Computed values

Ti4Mo (P21/m) by DFT (PBEsol) → electronic density of states near the Fermi level (within about 0.2 eV) 1.499 states/eV per atom
MgSc₄Zr (P4/mmm), (101)-oriented surface, 12.4 Å film by DFT (r2SCAN) → work function Φ 3.3 eV
Sc8RuCu2 (C2/m), (110) surface, 13.4 Å film by DFT (r2SCAN) → average nearest-neighbor distance 2.593 angstrom, height difference between the highest and lowest nuclei in the film 12.97 angstrom, minimum atomic pair distance r_min 2.404 angstrom
Al₈P₅Bi₃ (Pm) by hybrid DFT (HSE06) → ΔE_f -0.4 eV per atom
AgSnMnTe3 (P21/m), (010) surface, 8.1 Å film by DFT (r2SCAN) (remark: doubtful: it includes the strain energy of another functional's geometry) → surface energy 0.2 J/m2
K₂CdGeO₄ (I4̄) by DFT (PBEsol) → calculated band gap 2.4 eV
TiFe₂Al (Fm3̄m), (110)-oriented surface, 4.1 Å film by DFT (r2SCAN) (remark: doubtful) → surface energy 2.0 J/m2
V₆Ga₂C (I4/mmm), neutral missing vanadium atom (14-fold site), 36-atom cell by DFT (r2SCAN) → maximum atomic displacement in the host lattice 0.168 angstrom